Simulation summary

According to PBEsol ΔSCF on r²SCAN+rVV10 geometries, a surface Al atom (bonded to 2 F and 2 O, and to F of the adsorbate; 1.0 Å below the adsorbate-free surface's top heavy atom) beside reacted F2 (split into 2 × F (on Al)) on amorphous Al2O3 with 7.2 F per nm² (coverage 0.90 per nm²) (remark: its lab check passed, but had no case like this; one small patch, and a learned potential made the glass; the surface is metastable, as it has a lower form; other products may be lower) has an Al 2p3/2 core-level shift with respect to the substrate line of 0.29 eV.